First-principles data

Crystal	Space group	Case	Theory	Remark	Result	experimental value
WLaMgKO<sub>6</sub>	#216	-	LDA	doubtful	hole mass (harmonic mean over directions) 1.490 m_e	-
GaBO<sub>2</sub>S	#46	-	PBE+D3(BJ)	-	hole mass (harmonic mean over directions) 3.256 m_e	-
InGaAl2O6	R3	-	LDA	doubtful	hole mass (harmonic mean over directions) 2.027 m_e	-
Ti<sub>2</sub>ZrHfBa<sub>4</sub>O<sub>12</sub>	#139	-	PBEsol	-	hole mass (harmonic mean over directions) 1.199 m_e	-
Cs<sub>3</sub>BrI<sub>2</sub>	#123	biaxial ε<sub>∥</sub> = +0.5%, (001) plane	LDA	-	hole mass (harmonic mean over directions) 1.047 m_e; energy relative to the unstrained cell 0.247 meV/atom; mean in-plane stress, positive in tension 0.190 GPa	-
Ga<sub>2</sub>In<sub>2</sub>SSe<sub>3</sub>	-	sheet, biaxially strained in plane by -1.5%	PBEsol	doubtful	hole mass (harmonic mean over directions) 0.285 m_e	-
BiNbK<sub>2</sub>O<sub>6</sub>	#225	-	PW91	doubtful	hole mass (harmonic mean over directions) 1.456 m_e	-
YGa<sub>2</sub>BN<sub>4</sub>	#6	-	vdW-DF	doubtful	hole mass (harmonic mean over directions) 2.485 m_e	-
HZO (HfZrO<sub>4</sub>)	#59	biaxial ε<sub>∥</sub> = +2.4%, (001) plane	PBE	doubtful	hole mass (harmonic mean over directions) 1.408 m_e	-
Ba3Sn2TiO9	P4/mmm	+1.6% biaxial strain in the (100) plane	PBEsol	doubtful	hole mass (harmonic mean over directions) 1.258 m_e	-
LaYTa2O8	C2	-	PBE	-	hole mass (harmonic mean over directions) 1.927 m_e; shear modulus (Hill average) 57.53 GPa; Young's modulus (Hill average) 150.8 GPa	-
Ge<sub>3</sub>N<sub>2</sub>O<sub>3</sub>	#36	-	r2SCAN	doubtful	hole mass (harmonic mean over directions) 1.097 m_e	-
MoW<sub>3</sub>S<sub>6</sub>Se<sub>2</sub>	#44	+2% equibiaxial strain in (010), other strain components zero	GFN1-xTB (tight binding)	-	hole mass (harmonic mean over directions) 0.865 m_e; energy relative to the unstrained cell 9.239 meV/atom; mean in-plane stress, positive in tension 4.053 GPa	-
SnSb<sub>2</sub>Te<sub>4</sub>	-	sheet	LDA	-	hole mass (harmonic mean over directions) 0.144 m_e	-
Mo<sub>3</sub>WS<sub>3</sub>Te<sub>5</sub>	#6	+1.6% equibiaxial strain in (001), other strain components zero	rev-vdW-DF2	-	hole mass (harmonic mean over directions) 1.504 m_e; energy relative to the unstrained cell 6.285 meV/atom; mean in-plane stress, positive in tension 2.789 GPa	-
rubidium aluminate (RbAlO<sub>2</sub>)	#227	-	PBE	doubtful	hole mass (harmonic mean over directions) 1.797 m_e	-
GaIn<sub>3</sub>Se<sub>2</sub>S<sub>2</sub>	#156	-	PBE+D3	-	hole mass (harmonic mean over directions) 0.204 m_e	-
cubic cesium germanium bromide	#221	-	PBEsol	-	hole mass (harmonic mean over directions) 0.031 m_e	-
Hf<sub>2</sub>ScRbO<sub>6</sub>	#38	-	r2SCAN	-	hole mass (harmonic mean over directions) 1.774 m_e	-
PbSe	Cmcm	-	r2SCAN	doubtful	hole mass (harmonic mean over directions) 0.193 m_e	PbSe (halite, Fm-3m): hole mass = 0.34 m_e
pyrophanite (MnTiO3)	R-3	-	r2SCAN	doubtful	hole mass (harmonic mean over directions) 3.358 m_e	-
titanium orthosilicate (TiSiO<sub>4</sub>)	#186	-	r2SCAN	doubtful	hole mass (harmonic mean over directions) 1.814 m_e	-
YScO3	P2/m	-	PBE	-	hole mass (harmonic mean over directions) 0.907 m_e	-
zinc-blende GaAs	F-43m	-3% biaxial strain in the (001) plane	r2SCAN	-	hole mass (harmonic mean over directions) 0.127 m_e; energy relative to the unstrained cell 16.97 meV/atom; mean in-plane stress, positive in tension -4.199 GPa	unstrained GaAs (F-43m): hole mass = 0.51 m_e (density-of-states)
WGeSi2O8	P3m1	-	LDA	-	hole mass (harmonic mean over directions) 2.502 m_e	-
GaSr<sub>2</sub>SbO<sub>6</sub>	#127	-	PBEsol	-	hole mass (harmonic mean over directions) 1.338 m_e; energy relative to the I4/m order 17.86 meV/atom	-
Pb2HfZrO6	I4mm	-	LDA	-	hole mass (harmonic mean over directions) 0.556 m_e	-
HfBaSi3O9	P-6c2	+1.6% biaxial strain parallel to (0001)	PBEsol	doubtful	hole mass (harmonic mean over directions) 2.776 m_e	-
Zn<sub>3</sub>CaO<sub>4</sub>	#160	-	r2SCAN	-	hole mass (harmonic mean over directions) 1.084 m_e	-
KO<sub>3</sub>Cl	#62	+4.5% shear deformation between [001] and [100]	r2SCAN	doubtful	hole mass (harmonic mean over directions) 8.973 m_e	-
Bi<sub>2</sub>Sb<sub>2</sub>Se<sub>3</sub>Te<sub>3</sub>	#160	biaxial ε<sub>∥</sub> = -3%, (0001) plane	PBE+D3(BJ)	doubtful: the gap is so narrow that the bands may be inverted	hole mass (harmonic mean over directions) 0.193 m_e	-
InOH	#70	at the lattice parameters of InOF	PBE	-	hole mass (harmonic mean over directions) 1.482 m_e	-